Calculations on Co₆WNb (No. 187) with DFT (LDA) yield an atomic volume of 11 Å3/atom. With PBE+U, we obtain for Zn₃MgO₄ (No. 25) (ε_[100] = +0.8%, uniaxial) an electron effective mass m* of 0.25 m_e. With PBE+U, we obtain for KMn4F13 (I-4) a largest on-site spin moment of 3.870 μB. With DFT-r2SCAN, we obtain for rhombohedral Sb (R-3m) (+2.25% biaxial strain in the (0001) plane) a lowest ω_opt(Γ) (< 0 if imaginary) of 93.94 cm^-1.